{"formula": "cubic InNb6Sb", "sg": "#200", "xc": "r²SCAN", "free-carrier plasma frequency [eV]": 3.36, "r.m.s. Fermi speed [×10⁵ m/s]": 2.54, "bulk resistivity × electron mean free path [×10⁻¹⁶ Ω m²]": 12.6, "current spin polarisation P [%]": -3}
{"formula": "Ca2NiRh3Sb4", "sg": "P-4m2", "xc": "r²SCAN", "free-carrier plasma frequency [eV]": 4.25, "r.m.s. Fermi speed [×10⁵ m/s]": 5.18, "bulk resistivity × electron mean free path [×10⁻¹⁶ Ω m²]": 15.0, "minimum unscreened plasma frequency [eV]": 2.93, "Drude plasma energy (maximum over directions) [eV]": 4.78, "best-axis ρλ [×10⁻¹⁶ Ω m²]": 11.5}
{"formula": "orthorhombic ZrHf2P", "sg": "#63", "xc": "r²SCAN", "free-carrier plasma frequency [eV]": 3.24, "r.m.s. Fermi speed [×10⁵ m/s]": 3.56, "bulk resistivity × electron mean free path [×10⁻¹⁶ Ω m²]": 18.4, "minimum unscreened plasma frequency [eV]": 2.27, "Drude plasma energy (maximum over directions) [eV]": 4.36, "best-axis ρλ [×10⁻¹⁶ Ω m²]": 10.8}
{"formula": "rhombohedral Sn2Pd5Mn3", "sg": "#166", "xc": "r²SCAN", "free-carrier plasma frequency [eV]": 5.22, "r.m.s. Fermi speed [×10⁵ m/s]": 6.53, "bulk resistivity × electron mean free path [×10⁻¹⁶ Ω m²]": 12.5, "minimum unscreened plasma frequency [eV]": 4.45, "Drude plasma energy (maximum over directions) [eV]": 5.57, "best-axis ρλ [×10⁻¹⁶ Ω m²]": 11.0}
{"formula": "rhombohedral Au4AgMg2Ba", "sg": "#166", "xc": "r²SCAN", "free-carrier plasma frequency [eV]": 4.50, "r.m.s. Fermi speed [×10⁵ m/s]": 7.65, "bulk resistivity × electron mean free path [×10⁻¹⁶ Ω m²]": 19.9, "minimum unscreened plasma frequency [eV]": 2.11, "Drude plasma energy (maximum over directions) [eV]": 5.31, "best-axis ρλ [×10⁻¹⁶ Ω m²]": 14.9}
{"formula": "orthorhombic Al3Cu2Zr2", "sg": "#63", "xc": "r²SCAN", "free-carrier plasma frequency [eV]": 2.97, "r.m.s. Fermi speed [×10⁵ m/s]": 4.36, "bulk resistivity × electron mean free path [×10⁻¹⁶ Ω m²]": 26.5, "minimum unscreened plasma frequency [eV]": 2.66, "Drude plasma energy (maximum over directions) [eV]": 3.46, "best-axis ρλ [×10⁻¹⁶ Ω m²]": 20.7}
{"formula": "tetragonal SnMgY2", "sg": "#123", "xc": "r²SCAN", "free-carrier plasma frequency [eV]": 3.47, "r.m.s. Fermi speed [×10⁵ m/s]": 4.63, "bulk resistivity × electron mean free path [×10⁻¹⁶ Ω m²]": 21.3, "minimum unscreened plasma frequency [eV]": 2.98, "Drude plasma energy (maximum over directions) [eV]": 3.69, "best-axis ρλ [×10⁻¹⁶ Ω m²]": 19.0}
{"formula": "LaCuBi2", "sg": "P4/nmm", "xc": "r²SCAN+rVV10", "free-carrier plasma frequency [eV]": 4.97, "r.m.s. Fermi speed [×10⁵ m/s]": 9.45, "bulk resistivity × electron mean free path [×10⁻¹⁶ Ω m²]": 20.9, "minimum unscreened plasma frequency [eV]": 2.17, "Drude plasma energy (maximum over directions) [eV]": 5.89, "best-axis ρλ [×10⁻¹⁶ Ω m²]": 15.6}
{"formula": "LaVB4", "sg": "P6/mmm", "xc": "r²SCAN", "free-carrier plasma frequency [eV]": 3.99, "r.m.s. Fermi speed [×10⁵ m/s]": 5.59, "bulk resistivity × electron mean free path [×10⁻¹⁶ Ω m²]": 18.6, "minimum unscreened plasma frequency [eV]": 2.63, "Drude plasma energy (maximum over directions) [eV]": 4.52, "best-axis ρλ [×10⁻¹⁶ Ω m²]": 14.8}
{"formula": "tetragonal In4Au3MgSr2", "sg": "#115", "xc": "r²SCAN", "free-carrier plasma frequency [eV]": 5.47, "r.m.s. Fermi speed [×10⁵ m/s]": 7.71, "bulk resistivity × electron mean free path [×10⁻¹⁶ Ω m²]": 13.1, "minimum unscreened plasma frequency [eV]": 4.85, "Drude plasma energy (maximum over directions) [eV]": 5.75, "best-axis ρλ [×10⁻¹⁶ Ω m²]": 11.5}
{"formula": "cubic GaFe6Sc12", "sg": "#204", "xc": "r²SCAN", "free-carrier plasma frequency [eV]": 1.68, "r.m.s. Fermi speed [×10⁵ m/s]": 1.51, "bulk resistivity × electron mean free path [×10⁻¹⁶ Ω m²]": 28.6, "current spin polarisation P [%]": 15}
{"formula": "La5Pd2As", "sg": "I4/mcm", "xc": "r²SCAN", "free-carrier plasma frequency [eV]": 2.10, "r.m.s. Fermi speed [×10⁵ m/s]": 2.12, "bulk resistivity × electron mean free path [×10⁻¹⁶ Ω m²]": 26.4, "minimum unscreened plasma frequency [eV]": 1.56, "Drude plasma energy (maximum over directions) [eV]": 2.32, "best-axis ρλ [×10⁻¹⁶ Ω m²]": 22.1}
{"formula": "BaIrIn3", "sg": "Pnma", "xc": "r²SCAN", "free-carrier plasma frequency [eV]": 3.24, "r.m.s. Fermi speed [×10⁵ m/s]": 4.49, "bulk resistivity × electron mean free path [×10⁻¹⁶ Ω m²]": 22.4, "minimum unscreened plasma frequency [eV]": 2.69, "Drude plasma energy (maximum over directions) [eV]": 4.12, "best-axis ρλ [×10⁻¹⁶ Ω m²]": 14.4}
{"formula": "monoclinic Al8W2V", "sg": "#12", "xc": "r²SCAN", "free-carrier plasma frequency [eV]": 1.72, "r.m.s. Fermi speed [×10⁵ m/s]": 2.16, "bulk resistivity × electron mean free path [×10⁻¹⁶ Ω m²]": 39.2, "minimum unscreened plasma frequency [eV]": 1.63, "Drude plasma energy (maximum over directions) [eV]": 1.82, "best-axis ρλ [×10⁻¹⁶ Ω m²]": 35.6}
{"formula": "tetragonal Pd9SrSb2", "sg": "#141", "xc": "r²SCAN", "free-carrier plasma frequency [eV]": 3.10, "r.m.s. Fermi speed [×10⁵ m/s]": 4.07, "bulk resistivity × electron mean free path [×10⁻¹⁶ Ω m²]": 23.2, "minimum unscreened plasma frequency [eV]": 2.51, "Drude plasma energy (maximum over directions) [eV]": 4.02, "best-axis ρλ [×10⁻¹⁶ Ω m²]": 14.8}
{"formula": "orthorhombic AlRhZr2", "sg": "#38", "xc": "r²SCAN", "free-carrier plasma frequency [eV]": 3.39, "r.m.s. Fermi speed [×10⁵ m/s]": 3.46, "bulk resistivity × electron mean free path [×10⁻¹⁶ Ω m²]": 16.0, "minimum unscreened plasma frequency [eV]": 2.65, "Drude plasma energy (maximum over directions) [eV]": 3.98, "best-axis ρλ [×10⁻¹⁶ Ω m²]": 13.0}
{"formula": "monoclinic Al4Mo", "sg": "#8", "xc": "r²SCAN", "free-carrier plasma frequency [eV]": 2.04, "r.m.s. Fermi speed [×10⁵ m/s]": 2.56, "bulk resistivity × electron mean free path [×10⁻¹⁶ Ω m²]": 35.9, "minimum unscreened plasma frequency [eV]": 1.17, "Drude plasma energy (maximum over directions) [eV]": 2.77, "best-axis ρλ [×10⁻¹⁶ Ω m²]": 22.3}
{"formula": "Nb3VB7", "sg": "Cmcm", "xc": "r²SCAN", "free-carrier plasma frequency [eV]": 3.57, "r.m.s. Fermi speed [×10⁵ m/s]": 4.37, "bulk resistivity × electron mean free path [×10⁻¹⁶ Ω m²]": 18.2, "minimum unscreened plasma frequency [eV]": 3.12, "Drude plasma energy (maximum over directions) [eV]": 4.07, "best-axis ρλ [×10⁻¹⁶ Ω m²]": 14.1}
{"formula": "Zr5In3", "sg": "Cmmm", "xc": "r²SCAN", "free-carrier plasma frequency [eV]": 2.77, "r.m.s. Fermi speed [×10⁵ m/s]": 2.99, "bulk resistivity × electron mean free path [×10⁻¹⁶ Ω m²]": 20.5, "minimum unscreened plasma frequency [eV]": 2.69, "Drude plasma energy (maximum over directions) [eV]": 2.82, "best-axis ρλ [×10⁻¹⁶ Ω m²]": 19.0}
{"formula": "Mg3Au7", "sg": "C2/m", "xc": "r²SCAN", "free-carrier plasma frequency [eV]": 6.85, "r.m.s. Fermi speed [×10⁵ m/s]": 11.0, "bulk resistivity × electron mean free path [×10⁻¹⁶ Ω m²]": 12.0, "minimum unscreened plasma frequency [eV]": 6.28, "Drude plasma energy (maximum over directions) [eV]": 7.18, "best-axis ρλ [×10⁻¹⁶ Ω m²]": 11.2}
{"formula": "tetragonal ZnAg2Ba5", "sg": "#140", "xc": "r²SCAN", "free-carrier plasma frequency [eV]": 1.66, "r.m.s. Fermi speed [×10⁵ m/s]": 2.53, "bulk resistivity × electron mean free path [×10⁻¹⁶ Ω m²]": 49.0, "minimum unscreened plasma frequency [eV]": 1.56, "Drude plasma energy (maximum over directions) [eV]": 1.71, "best-axis ρλ [×10⁻¹⁶ Ω m²]": 46.7}
{"formula": "tetragonal Ga3Pt4Y2Ge", "sg": "#115", "xc": "r²SCAN", "free-carrier plasma frequency [eV]": 3.93, "r.m.s. Fermi speed [×10⁵ m/s]": 6.27, "bulk resistivity × electron mean free path [×10⁻¹⁶ Ω m²]": 20.2, "minimum unscreened plasma frequency [eV]": 2.02, "Drude plasma energy (maximum over directions) [eV]": 4.60, "best-axis ρλ [×10⁻¹⁶ Ω m²]": 14.7}
{"formula": "monoclinic Rh7La3As4", "sg": "#12", "xc": "r²SCAN", "free-carrier plasma frequency [eV]": 2.36, "r.m.s. Fermi speed [×10⁵ m/s]": 2.47, "bulk resistivity × electron mean free path [×10⁻¹⁶ Ω m²]": 23.5, "minimum unscreened plasma frequency [eV]": 2.17, "Drude plasma energy (maximum over directions) [eV]": 2.63, "best-axis ρλ [×10⁻¹⁶ Ω m²]": 18.7}
{"formula": "hexagonal Re3N", "sg": "#187", "xc": "r²SCAN", "free-carrier plasma frequency [eV]": 6.29, "r.m.s. Fermi speed [×10⁵ m/s]": 6.70, "bulk resistivity × electron mean free path [×10⁻¹⁶ Ω m²]": 8.48, "minimum unscreened plasma frequency [eV]": 5.74, "Drude plasma energy (maximum over directions) [eV]": 7.27, "best-axis ρλ [×10⁻¹⁶ Ω m²]": 6.20}